Within LDA, CoHf4Zr (P4/mmm) is found to have a mean density of states in a window of roughly ±0.2 eV centred on EF of 1.086 states/eV per atom.

AlPt2Cd (P4/mmm) (in the unit cell of MgPt2Al) was studied in SevenNet-l3i5 (machine-learned potential), where its bulk elastic modulus equals 209 GPa.

SnGaMn6 (P4/mmm) was studied in r2SCAN (remark: not the ground state), where its total magnetic moment per atom equals 2.7 μB/atom.

Within rSCAN, NiSrO3 (P63mc) is found to have an effective mass of electrons of 1.67 m0.

Within AM05+SOC, Hg2PoTe (P4/mmm) is found to have a mean density of states in a window of roughly ±0.2 eV centred on EF of 0.583 states/eV per atom and an avg. Fermi velocity vF of 6.953 10⁵ m/s.

Within PBEsol, Ni7Fe2Mn5 (P4/mmm) (biaxially strained by +2.4% in the (001) plane) is found to have a total magnetic moment per atom of 2.0 μB/atom.

In3TeS2 (P-3m1) was studied in r2SCAN+D3(BJ), where its crystal density equals 5.935 g cm⁻³, its nearest-neighbor distance averaged over all atoms equals 2.768 Å, its a equals 4.010 Å, its c-axis lattice parameter equals 21.54 Å and its average In-site bond length (first coordination sphere) equals 2.866 Å.

Within r2SCAN, Li3SbS3 (R-3) (-2% biaxial strain in the (0001) plane) is found to have a V/N of 20 Å3/atom.

Within rev-vdW-DF2, Sn3SSe3Te2 (P3m1) (P3m1 ordering, 25% unlike pairs) is found to have a mean density of states in a window of roughly ±0.4 eV centred on EF of 0.363 states/eV per atom.

Within PBEsol, Ir2FeIn (P4/mmm) (P4/mmm ordering, 67% unlike pairs) is found to have a calculated bandgap of 0.0 eV.

BiPd2Te (P-6m2) (ε = +2.4% along [1-100], all other strain components zero) was studied in HSE06, where its calculated bandgap equals 0.0 eV.

Within PET-OMat-S (machine-learned potential), ordered Y2Ga0.5Al0.5N3 (C2/m) is found to have a polycrystalline shear modulus in the Voigt-Reuss-Hill approximation of 55.31 GPa, an E_Hill of 148.6 GPa, a Voigt-Reuss-Hill Poisson ratio ν_VRH of 0.344, a polycrystalline longitudinal elastic wave velocity vl of 6.396 km/s, a polycrystalline shear wave velocity of 3.122 km/s and a Debye temperature ΘD from the average sound velocity of 443.1 K.

ordered Ge0.75Sn0.25Se0.5Te0.5 (P4mm) was studied in PBEsol, where its V/N equals 25 Å3/atom.

Ti2Cl3Br3 (Amm2) (+3% biaxial strain in the (010) plane) was studied in BEEF-vdW, where its V/N equals 31 Å3/atom.

1:2 ordered perovskite Nb2NiBa3O9 (-1.5% [11-20] uniaxial strain) was studied in CHGNet 0.3.0 (machine-learned potential), where its V/N equals 14 Å3/atom.

Within SG4, Cs4CdZnSn2 (C2/m) is found to have a min. optical phonon freq. at Γ (imag. as negative) of 30.59 cm-1.